Calculations on the (10-1) surface of AgGe3Te4 [Pm] with DFT (r2SCAN) yield a surface energy of 0.20 J/m².
With r2SCAN+rVV10, we obtain for ZnIn2SnSb4 (102) [No. 121] a surface energy of 0.61 J/m².
Calculations on Mg2Ni3P (10-11) [No. 166] (NSP calculation) with DFT (r2SCAN) yield a surface energy of 1.55 J/m².
With DFT (r2SCAN), we obtain for Cu4CdGe2S7 (11-1) [No. 9] a surface energy of 0.40 J/m².
Calculations on La4CoCu3 (001) [No. 25] with r2SCAN+rVV10 yield a surface energy of 0.79 J/m².
With DFT (r2SCAN), we obtain for Ni7Pt (100) [No. 225] a surface energy of 2.43 J/m².
With r2SCAN+rVV10, we obtain for Cs6SI4 (10-10) [No. 167] a surface energy of 0.21 J/m².
Calculations on Cs3SnTe3 (210) [No. 15] with r2SCAN+rVV10 yield a surface energy of 0.31 J/m².
Calculations on SrLaAgS3 (101) [No. 62] with DFT (r2SCAN) yield a surface energy of 0.61 J/m².
With DFT (r2SCAN), we obtain for the (021) surface of Y2Pt3In5 [Cmc21] a surface energy of 1.07 J/m².
With DFT (r2SCAN), we obtain for scheelite-type strontium chromate (213) (NSP calculation) a surface energy of 0.47 J/m².
Calculations on BaAg2Te2 (011) [No. 62] with DFT (r2SCAN) yield a surface energy of 0.42 J/m².
With DFT (r2SCAN), we obtain for Ba24MnZr5O36 (10-10) [No. 147] a surface energy of 0.77 J/m².
Calculations on iron cobaltite (001) [No. 74] with DFT (r2SCAN) (remark: may be polar) yield a surface energy of 1.38 J/m².
Calculations on Nb5Ge3 (310) [No. 140] with r2SCAN+rVV10 yield a surface energy of 2.47 J/m².
With DFT (r2SCAN), we obtain for CsUO3F (112) [No. 11] a surface energy of 0.31 J/m².
With DFT (r2SCAN), we obtain for AcGaN (10-11) [No. 166] a surface energy of 1.05 J/m².
With DFT (r2SCAN), we obtain for MnFe4 (102) [No. 69] a surface energy of 2.24 J/m².
With DFT (r2SCAN), we obtain for the (110) surface of Y3BCl3 [I4132] a surface energy of 0.62 J/m².
With r2SCAN+rVV10, we obtain for Cu3Nb2O8 (010) [No. 2] a surface energy of 1.09 J/m².
Calculations on Fe6Ga2B (211) [No. 225] with DFT (r2SCAN) yield a surface energy of 1.88 J/m².
Calculations on Al11O15N (1-10) [No. 1] with r2SCAN+rVV10 (remark: may be polar) yield a surface energy of 1.82 J/m².
Calculations on the (02-21) surface of Zn2FeCr3O8 [R-3m] with DFT (r2SCAN) (remark: may be polar) yield a surface energy of 1.73 J/m².
With r2SCAN+rVV10, we obtain for Fe3CoGa (112) [No. 8] a surface energy of 2.42 J/m².
With r2SCAN+rVV10, we obtain for orthorhombic yttrium cobaltite (121) (NSP calculation) a surface energy of 2.01 J/m².
With DFT (r2SCAN), we obtain for the (100) surface of BiPtSe [P213] a surface energy of 0.45 J/m².
Calculations on chalcopyrite lithium indium selenide (211) with DFT (r2SCAN) yield a surface energy of 0.58 J/m².
With DFT (r2SCAN), we obtain for the (0001) surface of Y2AuZn16 [R3m] a surface energy of 1.14 J/m².
With DFT (r2SCAN), we obtain for alpha-titanium silicocarbide (10-11) a surface energy of 2.32 J/m².
With DFT (r2SCAN), we obtain for Ir2AlGe2 (01-11) [No. 164] a surface energy of 1.10 J/m².
Calculations on the (112) surface of PbSe2 [I4/mcm] with DFT (PBEsol) (remark: perhaps lowered by a distortion) yield a surface energy of 0.33 J/m².
With r2SCAN+rVV10, we obtain for K4MgBr6 (02-21) [No. 167] a surface energy of 0.29 J/m².